Simulation summary

G0W0 from r²SCAN run on Li2SrH4 (lithium strontium hydride) (Cmmm) finished: theoretical smallest vertical QP gap minus fundamental QP gap (G₀W₀ without e–h interaction) = 0.50 eV
r²SCAN+rVV10 run on CuC2O4·2H2O (C2/m) finished: mass per unit volume = 2.41 g/cc, energy above the convex hull of competing phases = 72 meV atom⁻¹, E_coh per atom = 4.60 eV atom⁻¹
PBE run on LiGeSiN3 (Cc) finished: formation energy from the elements = -0.71 eV atom⁻¹
PBE0 run on KBiF4 (potassium bismuth fluoride) (P21) finished: theoretical band gap = 7.25 eV
RPBE run on V-Co-Pt compound VCo5Pt2 (Amm2), compare: mixture finished: V_RPBE = 12.67 Å3/atom, ΔEf (RPBE) = -0.192 eV atom⁻¹, maximum atomic moment m_max at the RPBE level = 1.91 Bohr magnetons
r²SCAN+rVV10 run on BeP2O4F4 (I4122) finished: volume per atom = 24.9 Å3/atom
r2SCAN run on Ba3SiO3 (Cmcm) finished: formation energy from the elements = -2.52 eV atom⁻¹
PBE run on Ce2Sc2Si2N (I4/mmm) finished: magnetic moment = 0.39 μB per atom